First-principles data

reaction SbH2(SiH3)(g) + e⁻ → SbH(SiH3)⁻(g) + H(g)
functional: ωB97M-V//ωB97X-D3(BJ)
remark: not checked against measurements
thermochemical threshold energy at 0 K: 1.04 eV

the gas-phase dissociative electron attachment e⁻ + Zr(NH2)2(NMe2) → Zr(NH2)(NMe2) + NH2⁻
functional: ωB97M-V//ωB97X-D3(BJ)
remark: not checked against measurements; a ground state's spin is unsure; spin-contaminated
thermochemical threshold energy at 0 K: 3.82 eV

gas-phase dissociative electron attachment e⁻ + InMe2(nPr) → InMe(nPr) + CH3⁻
functional: B2GP-PLYP-D3(BJ)//ωB97X-D3(BJ)
remark: not checked against measurements
thermochemical threshold energy at 0 K: 2.67 eV

the gas-phase dissociative ionization e⁻ + Ir(CO)(PMe3) → Ir(PMe3) + CO⁺ + 2 e⁻
functional: B2GP-PLYP-D3(BJ)//ωB97X-D3(BJ)
remark: not checked against measurements
thermochemical threshold energy at 0 K: 16.44 eV

gas-phase dissociative electron attachment e⁻ + Sn(hmds)2 → Sn(hmds)⁻ + hmds, hmds: bis(trimethylsilyl)amido
functional: r²SCAN-D4//ωB97X-D3(BJ)
remark: not checked against measurements
thermochemical threshold energy at 0 K: 1.91 eV

gas-phase DI channel e⁻ + MoSF3 → 2e⁻ + MoF3⁺ + S
functional: CCSD(T)//ωB97X-D3(BJ)
remark: not checked against measurements; some of this molecule's thresholds have a large triples correction
thermochemical threshold energy at 0 K: 13.42 eV

reaction RuH2(PF3)3(g) + e⁻ → RuH2(PF3)2(g) + PF3⁺(g) + 2e⁻
functional: B2GP-PLYP-D3(BJ)//ωB97X-D3(BJ)
remark: not checked against measurements
thermochemical threshold energy at 0 K: 13.25 eV

reaction GeClI2(g) + e⁻ → GeClI⁻(g) + I(g)
functional: CCSD(T)//ωB97X-D3(BJ)
remark: not checked against measurements
thermochemical threshold energy at 0 K: -0.82 eV